DFT results

Crystal  Symmetry  System  Method  Remark  Result
monoclinic hafnium oxide  -  Hf-site Pb (Pb_Hf), ground-state configuration in each charge state  r2SCAN  not checked against measurements  lowest principal value of the elastic dipole (positive if it expands the crystal) (charge -2, Fermi level at the valence band top) 15.9 eV; middle principal value of the elastic dipole (positive if it expands the crystal) (charge -2, Fermi level at the valence band top) 21.2 eV; highest principal value of the elastic dipole (positive if it expands the crystal) (charge -2, Fermi level at the valence band top) 29.4 eV
MoSe2/WSe2/WSe2 trilayer with AbA CaC AcA stacking (bottom to top)  -  bottom-up stacking notation, uppercase anions, strained into a commensurate 1×1 cell  optB86b-vdW  not checked against measurements  lattice constant 3.295 Å; interlayer binding energy (per interface) 25.10 meV/Å²; electrostatic potential step (vacuum above minus below) 91.7 mV; out-of-plane 2D polarization (positive upward) 0.812 pC/m
amorphous In-Ga-Zn oxide (In:Ga:Zn = 1:4:1)  -  Ga atom (bonded to 5 O; to 6 O without the defect; 3.98 Å from the defect) at an O vacancy holding two H (charge 0; as two H on metals; the missing O was bonded to 3 Ga; nearest metals Ga at 1.8 Å, Ga at 2.0 Å, Ga at 2.4 Å, Ga at 2.8 Å and Zn at 3.2 Å)  r2SCAN  such values missed their lab check; a learned potential made the glass  quadrupole coupling C_Q of ⁷¹Ga 14.2 MHz; field-gradient asymmetry η 0.58
cobalt  P63/mmc  cleavage fracture on a (0001) plane decorated with In_Co substitutional defects, Γ_In = 4.78 nm⁻² (1 per 4 primitive 2D cells), cell charge q = 0, cleaved between atomic planes spaced by 1.98 Å  PBEsol  not checked against measurements  change in the rigid work of separation per In atom (from the pure crystal's) -1.26 eV; peak traction (in rigid separation) 30.4 GPa; relative change in the peak traction (from the pure crystal's) -16.3 %